Q: What does GGA-PBEsol give for the (001) surface of Co2Si [Pnma] (10.5 Å film)?
A: The average nearest-neighbour interatomic distance is 2.282 angstrom, the vertical distance between the film's topmost and bottommost nuclei is 9.290 angstrom and the shortest interatomic distance is 2.215 angstrom.

Q: What does GGA-PBE give for orthorhombic ordered Hf0.5Zr0.5O2 (1 0 0) [Pmmn] (5.4-Å-thick slab)?
A: The average nearest-neighbour interatomic distance is 2.064 angstrom, the vertical distance between the film's topmost and bottommost nuclei is 3.996 angstrom and the shortest interatomic distance is 2.028 angstrom.

Q: What does r2SCAN+D3(BJ) give for an atomically thin sheet of tetragonal cadmium dichloride [P-4m2] (1-layer)?
A: The average nearest-neighbour interatomic distance is 2.482 angstrom, the z_max − z_min of the atomic positions is 2.983 angstrom and the lattice parameter along the a axis is 3.968 angstrom.

Task: estimate the GGA-PBE result for orthorhombic Ir1 Ni1 Si2 (0 1 0) [Pmc2_1] (12.0-Å-thick slab).
Answer: average nearest-neighbour interatomic distance 2.329 angstrom, vertical distance between the film's topmost and bottommost nuclei 10.82 angstrom and shortest interatomic distance 2.313 angstrom

Q: What does GGA-PBEsol give for tetragonal hafnium(IV) oxide (1 0 0) [P4_2/nmc] (5.3-Å-thick slab) (remark: doubtful)?
A: The average nearest-neighbour interatomic distance is 2.052 angstrom, the vertical distance between the film's topmost and bottommost nuclei is 3.737 angstrom and the shortest interatomic distance is 2.020 angstrom.

Q: What does DFT-LDA give for monoclinic Cd1 Ni1 Pt2 (0 1 0) [C2/m] (4.1-Å-thick slab)?
A: The average nearest-neighbour interatomic distance is 2.556 angstrom, the vertical distance between the film's topmost and bottommost nuclei is 3.124 angstrom and the shortest interatomic distance is 2.270 angstrom.

Task: estimate the GGA-PBEsol result for trigonal scandium sesquioxide (0001) [P-3m1] (5.5-Å-thick slab).
Answer: average nearest-neighbour interatomic distance 2.110 angstrom, vertical distance between the film's topmost and bottommost nuclei 4.052 angstrom and shortest interatomic distance 2.044 angstrom

Q: What does PBE+D3(BJ) give for a sheet of 2H-NbS2 [P63/mmc] (2 layers)?
A: The average nearest-neighbour interatomic distance is 2.468 angstrom, the z_max − z_min of the atomic positions is 9.125 angstrom and the average interlayer spacing is 5.989 angstrom.

Q: What does GGA-PBE give for orthorhombic ordered Ta0.25Nb0.75O2 (0 1 0) [Cmmm] (7.0-Å-thick slab)?
A: The average nearest-neighbour interatomic distance is 1.949 angstrom, the vertical distance between the film's topmost and bottommost nuclei is 6.556 angstrom and the shortest interatomic distance is 1.877 angstrom.

Q: What does r²SCAN give for orthorhombic PdSn (1 0 0) (9.1-Å-thick slab)?
A: The average nearest-neighbour interatomic distance is 2.678 angstrom, the vertical distance between the film's topmost and bottommost nuclei is 8.321 angstrom and the shortest interatomic distance is 2.631 angstrom.

Task: estimate the GGA-PBEsol result for tetragonal tungsten silicide (0 0 1) (3.9-Å-thick slab).
Answer: average nearest-neighbour interatomic distance 2.520 angstrom, vertical distance between the film's topmost and bottommost nuclei 2.488 angstrom and shortest interatomic distance 2.488 angstrom

Task: estimate the GGA-PBE result for tetragonal Br1 F1 Na2 (1 1 0) [P4/mmm] (14.0-Å-thick slab).
Answer: average nearest-neighbour interatomic distance 2.564 angstrom, vertical distance between the film's topmost and bottommost nuclei 11.73 angstrom and shortest interatomic distance 2.254 angstrom

Q: What does GGA-PBE give for a (100) thin film of iridium monosilicide (around 8 angstroms thick, outermost silicon swapped out for copper)?
A: The average nearest-neighbour interatomic distance is 2.426 angstrom, the z_max − z_min of the atomic positions is 7.210 angstrom and the distance from a substituted site to the nearest host atom in the film is 2.458 angstrom.

Q: What does GGA-PBEsol give for hexagonal Bi1 Cu1 (11-20) [P6_3/mmc] (8.7-Å-thick slab)?
A: The average nearest-neighbour interatomic distance is 2.621 angstrom, the vertical distance between the film's topmost and bottommost nuclei is 6.419 angstrom and the shortest interatomic distance is 2.545 angstrom.

Task: estimate the GGA-PBE result for L10 PdPt (1 0 1) [P4/mmm] (4.6-Å-thick slab).
Answer: average nearest-neighbour interatomic distance 2.714 angstrom, vertical distance between the film's topmost and bottommost nuclei 2.453 angstrom and shortest interatomic distance 2.662 angstrom

Q: What does GGA-PBEsol give for γ-TiCu (0 0 1) [P4/nmm] (11.7-Å-thick slab)?
A: The average nearest-neighbour interatomic distance is 2.559 angstrom, the vertical distance between the film's topmost and bottommost nuclei is 9.853 angstrom and the shortest interatomic distance is 2.524 angstrom.

Task: estimate the GGA-PBEsol result for cubic elemental iron (0 0 1) [Fm-3m] (3.6-Å-thick slab).
Answer: average nearest-neighbour interatomic distance 2.406 angstrom, vertical distance between the film's topmost and bottommost nuclei 1.871 angstrom and shortest interatomic distance 2.406 angstrom

Q: What does PBE+D3(BJ) give for an atomically thin sheet of monoclinic ordered Hf0.5Zr0.5SeTe [Pm] (layer count 2)?
A: The average nearest-neighbour interatomic distance is 2.736 angstrom, the z_max − z_min of the atomic positions is 9.778 angstrom and the average interlayer spacing is 6.377 angstrom.

Q: What does GGA-PBEsol give for the (110) surface of rock-salt InN [Fm-3m] (11.5 Å film)?
A: The average nearest-neighbour interatomic distance is 2.270 angstrom, the vertical distance between the film's topmost and bottommost nuclei is 9.795 angstrom and the shortest interatomic distance is 2.196 angstrom.

Task: estimate the GGA-PBE result for orthorhombic Cs1 K1 Te3 (1 1 0) [Cmc2_1] (20.8-Å-thick slab).
Answer: average nearest-neighbour interatomic distance 3.183 angstrom, vertical distance between the film's topmost and bottommost nuclei 20.12 angstrom and shortest interatomic distance 2.790 angstrom

Q: What does GGA-PBE give for orthorhombic ordered Mg0.25Zn0.75O (0 1 0) [Amm2] (11.9-Å-thick slab)?
A: The average nearest-neighbour interatomic distance is 1.927 angstrom, the vertical distance between the film's topmost and bottommost nuclei is 10.90 angstrom and the shortest interatomic distance is 1.862 angstrom.

Task: estimate the GGA-PBEsol result for tetragonal Hf1 Nb1 O4 (1 0 0) [I-4m2] (7.9-Å-thick slab).
Answer: average nearest-neighbour interatomic distance 1.949 angstrom, vertical distance between the film's topmost and bottommost nuclei 6.701 angstrom and shortest interatomic distance 1.857 angstrom

Q: What does GGA-PBE give for the (100) surface of BaSi [Cmcm] (7.6 Å film)?
A: The average nearest-neighbour interatomic distance is 2.922 angstrom, the vertical distance between the film's topmost and bottommost nuclei is 4.889 angstrom and the shortest interatomic distance is 2.441 angstrom.

Q: What does GGA-PBE give for the (001) surface of orthorhombic CuS [Cmcm] (5.5 Å film)?
A: The average nearest-neighbour interatomic distance is 2.207 angstrom, the vertical distance between the film's topmost and bottommost nuclei is 3.081 angstrom and the shortest interatomic distance is 2.207 angstrom.

Task: estimate the r2SCAN+D3(BJ) result for an atomically thin sheet of triclinic Hf4 S12 Sn1 Ti1 [P-1] (1-layer).
Answer: average nearest-neighbour interatomic distance 2.504 angstrom, z_max − z_min of the atomic positions 2.919 angstrom, lattice parameter along the a axis 7.228 angstrom and unit-cell edge length b 9.515 angstrom

Q: What does GGA-PBEsol give for rhombohedral Cs1 Nd1 Te2 (11-20) [R-3m] (4.6-Å-thick slab) (remark: not the ground state)?
A: The average nearest-neighbour interatomic distance is 3.203 angstrom, the vertical distance between the film's topmost and bottommost nuclei is 2.939 angstrom and the shortest interatomic distance is 3.005 angstrom.

Task: estimate the PBE+D3(BJ) result for a sheet of TiSSe [R3m] (3 layers).
Answer: average nearest-neighbour interatomic distance 2.471 angstrom, z_max − z_min of the atomic positions 15.32 angstrom and average interlayer spacing 6.095 angstrom

Task: estimate the DFT-LDA result for a (11-20) thin film of Al2 Mg1 (parent-cubic {110} orientation, thickness of about 7 Å, with replacement of the outermost aluminum by cadmium).
Answer: average nearest-neighbour interatomic distance 2.868 angstrom, z_max − z_min of the atomic positions 6.370 angstrom and distance from a substituted site to the nearest host atom in the film 2.871 angstrom

Q: What does GGA-PBEsol give for hexagonal As1 K1 Mg1 (11-20) [P6_3mc] (6.7-Å-thick slab)?
A: The average nearest-neighbour interatomic distance is 2.743 angstrom, the vertical distance between the film's topmost and bottommost nuclei is 5.468 angstrom and the shortest interatomic distance is 2.444 angstrom.

Q: What does GGA-PBEsol give for monoclinic ordered Ge0.5Si0.5O2 (0 1 0) [Pc] (14.1-Å-thick slab)?
A: The average nearest-neighbour interatomic distance is 1.647 angstrom, the vertical distance between the film's topmost and bottommost nuclei is 13.36 angstrom and the shortest interatomic distance is 1.620 angstrom.

Q: What does GGA-PBEsol give for the (0 0 1) facet of monteponite (cadmium monoxide) (7.0-Å-thick slab)?
A: The average nearest-neighbour interatomic distance is 2.345 angstrom, the vertical distance between the film's topmost and bottommost nuclei is 4.713 angstrom and the shortest interatomic distance is 2.337 angstrom.

Q: What does GGA-PBE give for the (110) surface of PbGe [F-43m] (9.1 Å film)?
A: The average nearest-neighbour interatomic distance is 2.785 angstrom, the vertical distance between the film's topmost and bottommost nuclei is 7.582 angstrom and the shortest interatomic distance is 2.762 angstrom.